With DFT (PBEsol), we obtain for Cd2Sb2O7 in Fd-3m (remark: doubtful) a relative permittivity εr (electronic contribution, averaged over directions) of 4.884 and a polarization-averaged long-wavelength refractive index of 2.210.
Calculations on orthorhombic Al4InP5 in Imm2, #44 (shear strain of +6.75% between the [100] and [001] directions) with DFT (PBEsol) (remark: doubtful) yield a relative permittivity εr (electronic contribution, averaged over directions) of 8.881 and a polarization-averaged long-wavelength refractive index of 2.980.
Calculations on trigonal Ta2CaSr3O9 in P-3m1, #164 with r²SCAN+D3(BJ) yield a relative permittivity εr (electronic contribution, averaged over directions) of 3.978, a polarization-averaged long-wavelength refractive index of 1.995 and a ne − no of -0.038.
Calculations on chalcopyrite magnesium germanium phosphide with PBEsol+D3(BJ) (remark: doubtful) yield a relative permittivity εr (electronic contribution, averaged over directions) of 9.582 and a polarization-averaged long-wavelength refractive index of 3.095.
Calculations on monoclinic LaSO3Cl in P21/m, #11 with r²SCAN+D3(BJ)-ATM yield a relative permittivity εr (electronic contribution, averaged over directions) of 2.789 and a polarization-averaged long-wavelength refractive index of 1.670.
Calculations on tetragonal Tl2SBr5Cl in I4mm, #107 with DFT-LDA yield a relative permittivity εr (electronic contribution, averaged over directions) of 7.667 and a polarization-averaged long-wavelength refractive index of 2.769.
Calculations on BaO in F-43m with DFT-LDA yield a relative permittivity εr (electronic contribution, averaged over directions) of 3.983, a polarization-averaged long-wavelength refractive index of 1.996 and a ne − no of 0.000. In experiments on BaO (Fm-3m), the electronic permittivity is 3.9 (square of refractive index) and the refractive index is 1.98 (at 589.3 nm, 293 K).
With DFT (PBEsol), we obtain for tetragonal Mg2KCsSb2 in P4mm, #99 (remark: doubtful) a relative permittivity εr (electronic contribution, averaged over directions) of 7.888 and a polarization-averaged long-wavelength refractive index of 2.809.
With HLE16, we obtain for rhombohedral Sr4N2HI in R-3m, #166 a relative permittivity εr (electronic contribution, averaged over directions) of 4.473, a polarization-averaged long-wavelength refractive index of 2.115 and a ne − no of -0.084.
With HLE16, we obtain for rhombohedral HgCaCl2 in R-3m, #166 (shear strain of +2.25% between the [0001] and [11-20] directions) a relative permittivity εr (electronic contribution, averaged over directions) of 2.589 and a polarization-averaged long-wavelength refractive index of 1.609.
With DFT (PBEsol), we obtain for monoclinic Tl2CaBr4 in C2/m, #12 a relative permittivity εr (electronic contribution, averaged over directions) of 4.248 and a polarization-averaged long-wavelength refractive index of 2.061.
With DFT (PBEsol), we obtain for K2Mg2AsP in P21/m (2 + 2 superlattice) a relative permittivity εr (electronic contribution, averaged over directions) of 6.504, a mean phonon thermal conductivity κph at a temperature of 300 K of 3.127 W/m·K, a directionally averaged lattice thermal conductivity at 300 K without isotope scattering of 3.160 W/m·K and a polarization-averaged long-wavelength refractive index of 2.550.